First-principles data

Calculations on the (11-20) face of SrMgPd4Sn2 intermetallic [R-3m, No. 166] (6.8 Å slab) with HSE (remark: doubtful) yield a density of states within about 0.2 eV of the Fermi level of 0.336 states/eV per atom.

Calculations on the (001) face of NbIr2 intermetallic [I4_1/amd, No. 141] (12.0 Å slab) with GGA-PBEsol yield a surface energy of 3.18 J/m².